second transition state of water-phase Si-O scission in the low-k organosilicate model Si(OSiH3)(CH3)2-OSiH3 by H2F3⁻, 3 further explicit waters, etchant at 1 mol/L, associative path; at this point: Si-O breaks / ωB97M-V/SMD//B3LYP-D4 / Si-O Wiberg bond order (bond to the leaving group) 0.19 / intrinsic atomic orbital charge on the central Si 1.72 e / intrinsic atomic orbital charge on the leaving O -0.91 e
intermediate in the aqueous cleavage of the Si-O bond of SiH2(SiH3)-OH (a cluster model of silicon) by water (helped by H3PO4), 3 further explicit waters, etchant at 1 mol/L, associative path; at this point: adduct / ωB97M-V/SMD//B3LYP-D4 / Si-O Wiberg bond order (bond to the leaving group) 0.43 / intrinsic atomic orbital charge on the central Si 0.80 e / intrinsic atomic orbital charge on the leaving O -0.72 e
second transition state in the aqueous cleavage of the Si-O bond of SiF-O at a bridgehead of the cage Si(OSiH2O)3SiH (a cluster model of SiO2) by HF with H3O⁺, 3 further explicit waters, etchant at 1 mol/L, its parts already together, associative path; at this point: H transfer / ωB97M-V/SMD//B3LYP-D4 / Si-O Wiberg bond order (bond to the leaving group) 0.44 / intrinsic atomic orbital charge on the central Si 1.96 e / intrinsic atomic orbital charge on the leaving O -0.91 e
intermediate in the aqueous cleavage of the Si-O bond of Si(OH)3-OH by HF2⁻, 2 further explicit waters, etchant at 1 mol/L, associative path; at this point: adduct / ωB97M-V/SMD//B3LYP-D4 / Si-O Wiberg bond order (bond to the leaving group) 0.52 / intrinsic atomic orbital charge on the central Si 1.91 e / intrinsic atomic orbital charge on the leaving O -0.85 e / Si-F Wiberg bond order (new bond) 0.47
second intermediate in the aqueous cleavage of the Si-O bond of Si(OH)2F-OSiH3 (a cluster model of SiO2) by water, 1 further explicit water, in pure water, associative path; at this point: adduct / ωB97M-V/SMD//B3LYP-D4 (remark: a structure keeps a stray imaginary mode) / Si-O Wiberg bond order (bond to the leaving group) 0.36 / intrinsic atomic orbital charge on the central Si 1.93 e / intrinsic atomic orbital charge on the leaving O -0.84 e
third intermediate along the aqueous HF2⁻ etching pathway of SiO2, modeled as Si-O bond cleavage in the SiF3-OSi(OH)3 cluster, 4 further explicit waters, etchant at 1 mol/L, associative path; at this point: adduct / ωB97M-V/SMD//B3LYP-D4 / Si-O Wiberg bond order (bond to the leaving group) 0.37 / intrinsic atomic orbital charge on the central Si 2.01 e / intrinsic atomic orbital charge on the leaving O -0.86 e
first reaction intermediate in the hydrolytic scission of the Si–O linkage of Si(OSiH3)F2–OSiH3 (modelling SiO2) by H2O in water, 1 further explicit water, in pure water, associative path; at this point: adduct / ωB97M-V/SMD//B3LYP-D4 / Si-O Wiberg bond order (bond to the leaving group) 0.71 / intrinsic atomic orbital charge on the central Si 1.98 e / intrinsic atomic orbital charge on the leaving O -1.02 e
second transition state in the aqueous cleavage of the Si-O bond of Si(CH3)(OH)2-OSiH3 (a cluster model of a low-k organosilicate) by acid hydrolysis with H3O⁺, no further explicit waters, etchant at 1 mol/L, associative path; at this point: Si-O breaks / ωB97M-V/SMD//B3LYP-D4 / Si-O Wiberg bond order (bond to the leaving group) 0.17 / intrinsic atomic orbital charge on the central Si 1.83 e / intrinsic atomic orbital charge on the leaving O -0.85 e
the first transition state in the aqueous cleavage of the Si-O bond of SiF-O at a corner of the cube Si8O12, whose other corners bear H (a cluster model of SiO2) by HF, 3 further explicit waters, etchant at 1 mol/L, associative path; at this point: Si-F forms and 2 H transfers / ωB97M-V/SMD//B3LYP-D4 / Si-O Wiberg bond order (bond to the leaving group) 0.71 / intrinsic atomic orbital charge on the central Si 1.98 e / intrinsic atomic orbital charge on the leaving O -1.01 e / Si-F Wiberg bond order (forming bond) 0.22
the third intermediate in the aqueous cleavage of the Si-O bond of Si(CF3)(OH)2-OSiH3 (a cluster model of a low-k film or a silane's monolayer) by water (helped by H3PO4), 3 further explicit waters, etchant at 1 mol/L, associative path; at this point: adduct / ωB97M-V/SMD//B3LYP-D4 / Si-O Wiberg bond order (bond to the leaving group) 0.36 / intrinsic atomic orbital charge on the central Si 1.74 e / intrinsic atomic orbital charge on the leaving O -0.84 e
second intermediate in the aqueous cleavage of the Si-O bond of Si(OH)3-OSi(NH2)3 (a cluster model of silicon oxynitride) by water (helped by H3PO4), 3 further explicit waters, etchant at 1 mol/L, associative path; at this point: adduct / ωB97M-V/SMD//B3LYP-D4 / Si-O Wiberg bond order (bond to the leaving group) 0.32 / intrinsic atomic orbital charge on the central Si 1.89 e / intrinsic atomic orbital charge on the leaving O -0.85 e
the first transition state in the aqueous cleavage of the Si-O bond of Si(OSiH3)(OH)2-OSiH3 (a cluster model of SiO2) by water, 1 further explicit water, in pure water, associative path; at this point: Si-O forms and 2 H transfers / ωB97M-V/SMD//B3LYP-D4 / Si-O Wiberg bond order (bond to the leaving group) 0.52 / intrinsic atomic orbital charge on the central Si 1.87 e / intrinsic atomic orbital charge on the leaving O -0.90 e / Si-O Wiberg bond order (forming bond) 0.57
second transition state of H3PO4-aided water attack on the SiO2 model cluster SiF3-OSi(OSiH3)3 in aqueous solution (Si–O cleavage pathway), 3 further explicit waters, etchant at 1 mol/L, associative path; at this point: H transfer / ωB97M-V/SMD//B3LYP-D4 / Si-O Wiberg bond order (bond to the leaving group) 0.67 / intrinsic atomic orbital charge on the central Si 2.02 e / intrinsic atomic orbital charge on the leaving O -1.01 e
second transition state for cleavage of the Si–O bond in the SiO2 cluster model Si(OSiH3)3-OSiH3 by H2F3⁻ in water, 3 further explicit waters, etchant at 1 mol/L, associative path; at this point: H transfer / ωB97M-V/SMD//B3LYP-D4 / Si-O Wiberg bond order (bond to the leaving group) 0.42 / intrinsic atomic orbital charge on the central Si 1.90 e / intrinsic atomic orbital charge on the leaving O -0.89 e
the first transition state in the aqueous cleavage of the Si-O bond of Si(OH)3-OAs(OH)2 (a cluster model of arsenic-doped oxide) by H2F3⁻, 3 further explicit waters, etchant at 1 mol/L, associative path; at this point: Si-F forms and H transfer / ωB97M-V/SMD//B3LYP-D4 / Si-O Wiberg bond order (bond to the leaving group) 0.68 / intrinsic atomic orbital charge on the central Si 1.90 e / intrinsic atomic orbital charge on the leaving O -0.97 e / Si-F Wiberg bond order (forming bond) 0.19
second intermediate in the aqueous cleavage of the Si-O bond of Si(OH)2-O in the ring Si(OH)2O(SiH2O)4 (a cluster model of SiO2) by two HF, 3 further explicit waters, etchant at 1 mol/L, its parts already together, associative path; at this point: adduct / ωB97M-V/SMD//B3LYP-D4 / Si-O Wiberg bond order (bond to the leaving group) 0.41 / intrinsic atomic orbital charge on the central Si 1.92 e / intrinsic atomic orbital charge on the leaving O -0.87 e / Si-F Wiberg bond order (new bond) 0.52
solvated second intermediate (INT2) in H3O⁺-assisted HF cleavage of the Si-O bond of cluster Si(OSiH3)2F-OSiH3 (SiO2 model) in aqueous solution, 3 further explicit waters, etchant at 1 mol/L, its parts already together, associative path; at this point: adduct / ωB97M-V/SMD//B3LYP-D4 / Si-O Wiberg bond order (bond to the leaving group) 0.73 / intrinsic atomic orbital charge on the leaving O -1.01 e
third transition state in the aqueous cleavage of the Si-O bond of SiF3-OAl(OH)2(H2O) (a cluster model of a silicate of Al) by water, 3 further explicit waters, in pure water, associative path; at this point: Si-O breaks / ωB97M-V/SMD//B3LYP-D4 / Si-O Wiberg bond order (bond to the leaving group) 0.09 / intrinsic atomic orbital charge on the central Si 2.10 e / intrinsic atomic orbital charge on the leaving O -0.95 e
the first transition state in the aqueous cleavage of the Si-O bond of Si(OH)F2-OSiH3 (a cluster model of SiO2) by H3PO4, 2 further explicit waters, etchant at 1 mol/L, associative path; at this point: Si-O forms / ωB97M-V/SMD//B3LYP-D4 / Si-O Wiberg bond order (bond to the leaving group) 0.73 / intrinsic atomic orbital charge on the central Si 2.00 e / intrinsic atomic orbital charge on the leaving O -1.02 e / Si-O Wiberg bond order (forming bond) 0.24
first transition state in the aqueous cleavage of the Si-O bond of Si(CH3)2-O in the ring Si(CH3)2O(SiH2O)3 (a cluster model of a low-k organosilicate) by acid hydrolysis with H3O⁺, 3 further explicit waters, etchant at 1 mol/L, associative path; at this point: Si-O forms and 2 H transfers / ωB97M-V/SMD//B3LYP-D4 / Si-O Wiberg bond order (bond to the leaving group) 0.43 / intrinsic atomic orbital charge on the central Si 1.64 e / intrinsic atomic orbital charge on the leaving O -0.87 e / Si-O Wiberg bond order (forming bond) 0.26
second transition state in the aqueous cleavage of the Si-O bond of Si(NH2)3-OSiH3 (a cluster model of silicon oxynitride) by H3PO4 with H3O⁺, 3 further explicit waters, etchant at 1 mol/L, its parts already together, associative path; at this point: 2 H transfers / ωB97M-V/SMD//B3LYP-D4 / Si-O Wiberg bond order (bond to the leaving group) 0.73 / intrinsic atomic orbital charge on the central Si 1.82 e / intrinsic atomic orbital charge on the leaving O -1.01 e
second transition state in the aqueous cleavage of the Si-O bond of Si(OH)3-OSi(CH3)3 (a cluster model of a silylated oxide or low-k film) by water (helped by H3PO4), 3 further explicit waters, etchant at 1 mol/L, associative path; at this point: 2 H transfers / ωB97M-V/SMD//B3LYP-D4 / Si-O Wiberg bond order (bond to the leaving group) 0.47 / intrinsic atomic orbital charge on the central Si 1.88 e / intrinsic atomic orbital charge on the leaving O -0.90 e
first reaction intermediate formed when the HF2⁻ ion cleaves the Si-O bond of SiF3-OSi(OH)3 (a model cluster for SiO2) in aqueous solution, 1 further explicit water, etchant at 1 mol/L, associative path; at this point: adduct / ωB97M-V/SMD//B3LYP-D4 / Si-O Wiberg bond order (bond to the leaving group) 0.68 / intrinsic atomic orbital charge on the central Si 2.06 e / intrinsic atomic orbital charge on the leaving O -1.03 e
first transition state in the aqueous cleavage of the Si-O bond of Si(OH)3-OPO(OH)2 (a cluster model of phosphosilicate glass) by OH⁻ with N(CH3)4⁺, 3 further explicit waters, etchant at 1 mol/L, its parts already together, associative path; at this point: Si-O forms and H transfer / ωB97M-V/SMD//B3LYP-D4 / Si-O Wiberg bond order (bond to the leaving group) 0.60 / intrinsic atomic orbital charge on the central Si 1.87 e / intrinsic atomic orbital charge on the leaving O -0.99 e / Si-O Wiberg bond order (forming bond) 0.46
fourth intermediate in the aqueous cleavage of the Si-N bond of Si(NHSiH3)F2-NHSiH3 (a cluster model of silicon nitride) by HF2⁻, 3 further explicit waters, etchant at 1 mol/L, associative path; at this point: adduct / ωB97M-V/SMD//B3LYP-D4 / Si-O Wiberg bond order (new bond) 0.40
first intermediate of F⁻ attack on the Si-O bond of the SiO2 cluster model SiF3-OSi(OH)3 in aqueous solution, 6 further explicit waters, etchant at 1 mol/L, associative path; at this point: adduct / ωB97M-V/SMD//B3LYP-D4 / Si-O Wiberg bond order (bond to the leaving group) 0.70 / intrinsic atomic orbital charge on the central Si 2.05 e / intrinsic atomic orbital charge on the leaving O -1.03 e
the first transition state in the aqueous cleavage of the Si-O bond of Si(OSiH3)F2-OSiH3 (a cluster model of SiO2) by OH⁻, 6 further explicit waters, etchant at 1 mol/L, associative path; at this point: Si-O forms and H transfer / ωB97M-V/SMD//B3LYP-D4 / Si-O Wiberg bond order (bond to the leaving group) 0.76 / intrinsic atomic orbital charge on the central Si 2.01 e / intrinsic atomic orbital charge on the leaving O -1.01 e / Si-O Wiberg bond order (forming bond) 0.18
the first intermediate in the aqueous cleavage of the Si-O bond of SiF-O at a corner of the cage Si4O6, whose other corners bear H (a cluster model of SiO2) by H3PO4, 3 further explicit waters, etchant at 1 mol/L, associative path; at this point: adduct / ωB97M-V/SMD//B3LYP-D4 / Si-O Wiberg bond order (bond to the leaving group) 0.64
first transition state in the aqueous cleavage of the Si-O bond of SiF-O at a corner of the prism Si6O9, on the edge between its two triangles, whose other corners bear H (a cluster model of SiO2) by HF with H3O⁺, 3 further explicit waters, etchant at 1 mol/L, its parts already together, associative path; at this point: Si-F forms and H transfer / ωB97M-V/SMD//B3LYP-D4 / Si-O Wiberg bond order (bond to the leaving group) 0.70 / intrinsic atomic orbital charge on the central Si 1.97 e / intrinsic atomic orbital charge on the leaving O -1.00 e / Si-F Wiberg bond order (forming bond) 0.19
second transition state in the aqueous cleavage of the Si-O bond of Si(CH3)F2-OSiH3 (a low-k organosilicate cluster model) by HF, 3 further explicit waters, etchant at 1 mol/L, associative path; at this point: H transfer / ωB97M-V/SMD//B3LYP-D4 / Si-O Wiberg bond order (bond to the leaving group) 0.43 / intrinsic atomic orbital charge on the central Si 1.92 e / intrinsic atomic orbital charge on the leaving O -0.93 e
first transition state in the aqueous cleavage of the Si-O bond of Si(OSiH3)2(CH3)-OSiH3 (a cluster model of a low-k organosilicate) by water (helped by acetic acid), 3 further explicit waters, etchant at 1 mol/L, associative path; at this point: Si-O forms / ωB97M-V/SMD//B3LYP-D4 / Si-O Wiberg bond order (bond to the leaving group) 0.60 / intrinsic atomic orbital charge on the central Si 1.77 e / intrinsic atomic orbital charge on the leaving O -1.02 e / Si-O Wiberg bond order (forming bond) 0.25
the first transition state in the aqueous cleavage of the Si-O bond of Si(NH2)3-OSiH3 (a cluster model of silicon oxynitride) by water (helped by NH3), 3 further explicit waters, etchant at 1 mol/L, associative path; at this point: Si-O forms and H transfer / ωB97M-V/SMD//B3LYP-D4 / Si-O Wiberg bond order (bond to the leaving group) 0.57 / intrinsic atomic orbital charge on the central Si 1.74 e / intrinsic atomic orbital charge on the leaving O -1.04 e / Si-O Wiberg bond order (forming bond) 0.37